r²SCAN gives a neutral vacancy on the O sublattice (site 3 of 3) in vanadium(V) oxide (Fdd2) (28-atom cell, O-rich) a formation energy of 2.3 eV. rVV10 predicts that TiBr2I (Ama2) has a magnetic moment of 0.0 μB/atom. r²SCAN gives a (11-20) slab of RuIrPd (P3m1) (5.4 Å film) a density of states within about 0.2 eV of the Fermi level of 1.277 states/eV per atom. r²SCAN gives a (10-10) slab of ZrRh3Ge2 (P63/mmc) (7.3 Å film) a density of states within about 0.2 eV of the Fermi level of 0.619 states/eV per atom. PET-OMAD-S+D3(BJ) (machine-learned potential) predicts that Si-site Pb (site 4 of 6) in Sn2Ge2Si3 (Cm) (1 in 18) has a substitution energy of 0.6 eV. MACE-MPA-0+D3(BJ) (machine-learned potential) gives a sheet of SiAsS (P-1) (1 layer) a formation energy of -0.2 eV/atom. MS2 gives neutral Ca on the Pt site in Ca2Pt2Pd2P3 (I-4m2) (36-atom cell, from the pure elements) (remark: doubtful: it includes the strain energy of another functional's geometry) a formation energy of 0.7 eV. TASK predicts that a (110) slab of Mo2RhNi (Pmmm) (11.0 Å film) has a work function of 4.5 eV. r²SCAN gives the (11-20) surface of HgBiAs (P3m1) (4.1 Å film) an ionization potential of 4.5 eV. WC gives a (100) film of MgHfZn (about 8 Å thick, with Cd for the outermost Mg) a work function of 3.2 eV. GAM predicts that Hf5NbRu4 (P4/mmm) has a density of states within about 0.2 eV of the Fermi level of 0.479 states/eV per atom. r²SCAN gives Cd substituting for Sc in ScBiO4 (Cmmm) (1 in 4) a lattice constant a of 6.777 Å, a lattice constant b of 7.026 Å, a lattice constant c of 3.309 Å, a mean distance from the doped site to its 6 nearest neighbours of 2.205 Å and a change in volume per atom of 1.945 %.